Simulation summary

As measured, Er (P63/mmc) has an ordered moment of 9 μB (hcp, for Er, neutron diffraction). Er in P63/mmc was studied in LAK (remark: 4f moments left out), where its spin moment of Er equals 0.38 μB.